[DFT-HSE06] Cd(OH)F·2H₂O (Cm, No. 8): calculated least direct gap = 4.71 eV
[DFT-PBE] KAu₂O₄ (I4₁/a, No. 88): formation energy = -0.5 eV/atom
[an optimally tuned hybrid with spin-orbit coupling] CdBr₂ (P3̄m1, No. 164): calculated band gap = 5.4 eV; vs measured: CdBr2 (R-3m): band gap = 4.47 eV
[DFT-HSE06] K2Ba2Pt3 (I213): calculated least direct gap = 1.55 eV